the gas-phase dissociative ionization e⁻ + RuH(hfac)(CO)2 → Ru(hfac)(CO)2 + H⁺ + 2 e⁻, hfac: hexafluoroacetylacetonato; r²SCAN-D4//ωB97X-D3(BJ) (remark: not checked against measurements); thermochemical onset at 0 K: 16.47 eV
Al/Sc-terminated Al3Sc(111) with one Al atom 2.5 Å below the surface replaced by Rh; RPBE on rescaled rev-vdW-DF2 geometries (remark: the same calculation in rev-vdW-DF2 missed its lab check on pure metals); substitution energy of Rh for Al relative to bulk Rh and bulk Al: -0.80 eV; E_seg (vs. equivalent site 4.9 Å deep, negative when this site is preferred): 0.14 eV
Pca2₁ ZrO2 with 3.12% La on cation sites and 1.56% H on anion sites, stress-free, one quasi-random Zr31LaO63H cell; DFT (LDA) (remark: not checked against measurements); B_H: 218 GPa; G_H: 106 GPa
4H-SiC, complex of a substitutional O impurity at the C site and a substitutional Ga impurity at the Si site, in its lowest form at each charge; hybrid DFT (HSE06) (remark: not checked against measurements); lowest principal value of the force dipole tensor at defect charge q = 0 (positive when it dilates the crystal): 3.4 eV; median of the three elastic dipole tensor eigenvalues for the defect with charge 0 (positive when the crystal tends to expand): 4.3 eV; highest principal component of the elastic dipole tensor, P_max (charge state 0, positive for expansion of the host): 14.0 eV
bare p(2×2) buckled-dimer (100) surface of germanium modified by adding 0.8 HF per square nanometer, recoil ejection of F from the surface, kick along the outward normal to the F atom, which has 1 F-Ge bond to the surface and is outermost, 1.28 nm² cell at 0 K, one trajectory after a recoil of 5.239 eV; r²SCAN molecular dynamics; F kinetic energy perpendicular to the surface at 7.73 fs: 3.98 eV; F kinetic energy perpendicular to the surface at 16.61 fs: 2.60 eV; F kinetic energy perpendicular to the surface at 27.11 fs: 1.69 eV; F kinetic energy perpendicular to the surface at 40.61 fs: 1.24 eV; F kinetic energy perpendicular to the surface at 55.61 fs: 1.00 eV
β-Si3N4(0001) with 6.0 NH2 and 6.0 NH per nm², band of the rock of NH2 bonded to two Si (one mode per cell) at the reacting site before the step N-MoCl4* + NH3 → N-MoCl3(NH2)* + HCl (earlier: MoCl5 binds at N-H and loses Cl as HCl; one surface proton had also moved), 1.5 nm² cell; DFT (PBEsol) (remark: not checked against measurements; less sure, as it couples to atoms that were held); per-cell infrared absorption intensity for light polarized normal to the surface: 5.2 km/mol
conversion of surface-bound N2H4 to surface-bound NH2NH and one H adatom on Ir(111) with acac preadsorbed at an areal density of 1.9 nm⁻², 1.61 nm² cell, acac: acetylacetonate; r²SCAN+rVV10//rev-vdW-DF2 (remark: the same calculation in rev-vdW-DF2 missed its lab check on clean surfaces' barriers); barrier height from the adsorbed reactant to the transition state: 0.66 eV; reverse activation barrier from the separately adsorbed products: 0.84 eV
CoCl2* ⟶ CoCl* + Cl* on a 9.0 nm⁻² Cl-precovered, Si-terminated CoSi2(111) surface, 1.12 nm² cell; harmonic transition-state theory on rev-vdW-DF2 (remark: this method missed its lab check on clean surfaces' barriers; the surface itself rearranges; the layer rearranges into a higher form than its reference, and a lower one may exist; the saddle has no imaginary mode on a rigid slab; may include a further rebuilding of the surface; the saddle is mainly another motion than the bond's breaking); log10(k_rev/s⁻¹) at 300 °C, per site at unit coverages: 6.9